Computed values

At the r2SCAN level, Nb8W2Mo intermetallic (space group C2/m) shows an interband contribution to ε2 at 0.5 eV of 107, an interband contribution to ε2 at 0.75 eV of 56, an interband contribution to ε2 at 1 eV of 30, an interband contribution to ε2 at 1.25 eV of 23, an interband contribution to ε2 at 1.5 eV of 22 and an interband contribution to ε2 at 2 eV of 24.
According to r2SCAN, AcAu2In2 intermetallic (space group I4/mmm) has a reflectivity at 450 nm of 56 %, a reflectivity at 550 nm of 53 %, a reflectivity at 633 nm of 60 % and a reflectivity at 650 nm of 59 %.
According to r2SCAN, Sc2Co3Ga4 intermetallic (space group Fmmm) has a Drude plasma frequency of 2.95 eV, a √⟨v_F²⟩ of 3.61 ×10⁵ m/s, a product of resistivity and mean free path of 22.6 ×10⁻¹⁶ Ω m², a lowest Drude plasma frequency of 2.17 eV, a Drude plasma energy (maximum over directions) of 3.68 eV and a product of resistivity and electron mean free path along the most favourable axis of 16.0 ×10⁻¹⁶ Ω m².
At the r2SCAN+rVV10 level, Y5Sb4Te (space group I4/mmm) shows a real part of the dielectric constant at a wavelength of 633 nm of 9.3 and an imaginary relative permittivity (2nk) at 633 nm of 11.
At the r2SCAN level, tantalum cobalt zinc boride (Ta2Co5ZnB2) (space group P4/mbm) shows a B 2p electron count per atom (filled states) of 2.8 and a centroid of the occupied B 2p PDOS (EF = 0) of -4.63 eV.
According to r2SCAN, Rh6IrPt5 intermetallic (space group Immm) has a Rh 4d electron count per atom (filled states) of 8.2, a centroid of the occupied Rh 4d PDOS (EF = 0) of -2.93 eV, an Ir 5d electron count per atom (filled states) of 7.8, a centroid of the occupied Ir 5d PDOS (EF = 0) of -3.67 eV, a Pt 5d electron count per atom (filled states) of 8.8 and a centroid of the occupied Pt 5d PDOS (EF = 0) of -3.95 eV.
According to r2SCAN+U, ordered Sr3.5Ca0.5MnFe3O12 (space group Amm2) has a m(Mn) of 2.81 μB.
At the r2SCAN level, SrCa5Ga6 (space group Cmmm) shows a Ga 4s electron count per atom (filled states) of 1.6, a centroid of the occupied Ga 4s PDOS (EF = 0) of -5.83 eV, a Ga 4p electron count per atom (filled states) of 2.7 and a centroid of the occupied Ga 4p PDOS (EF = 0) of -1.42 eV.
According to r2SCAN, MgCu2 intermetallic (space group Fd-3m) has a magnesium electric field gradient (Vzz) of 0.00 ×10²¹ V/m², a copper electric field gradient (Vzz) of -6.16 ×10²¹ V/m², a ηQ(Cu) of 0.00, a Cu NQCC (absolute value) of 32.8 MHz and a max. NQR freq. (Cu) of 16.4 MHz.
At the r2SCAN level, Ir3Ga7 intermetallic (space group Im-3m) shows a 400–700 nm absorption cross section per volume of a sphere in water in the small-particle limit of 16 μm²/μm³ and a 700–1350 nm absorption cross section per volume of a sphere in water in the small-particle limit of 8.0 μm²/μm³.
At the r2SCAN level, Hf2NiAl8 intermetallic (space group P4/mmm) (remark: metallic, and in good metals electrons carry most of the heat) shows a K/G of 1.62, a compressional wave velocity of 6.03 km s⁻¹, a S-wave velocity VS of 3.51 km s⁻¹, an average sound velocity of 3.89 km s⁻¹, a Debye temp. of 458 K and a minimum lattice contribution to the thermal conductivity of 1.1 W/(m·K).
According to r2SCAN+rVV10, RhSbBr6 (space group C2) has an average Rh Bader charge of 0.73 e, an average Sb Bader charge of 1.41 e and an average Br Bader charge of -0.36 e.
At the r2SCAN+rVV10 level, cesium potassium hafnium selenide (CsKHfSe3) (space group C2/c) shows a heat of formation of -1.57 eV/atom.
At the r2SCAN level, Cu6ZnAl5 (space group Immm) shows a 400–700 nm absorption cross section per volume of a sphere in water in the small-particle limit of 8.0 μm²/μm³ and a 700–1350 nm absorption cross section per volume of a sphere in water in the small-particle limit of 3.4 μm²/μm³.
At the r2SCAN level, calcium rhodium gallium silicide (Ca2Rh3GaSi4) (space group P-4m2) shows a width of the hyperbolic frequency range of 0.00 eV and a ⟨ε2^inter⟩ (800–2500 nm) of 39.
At the r2SCAN level, TaNbGe2As2 (space group P4mm) shows a V/N of 17.0 Å3/atom.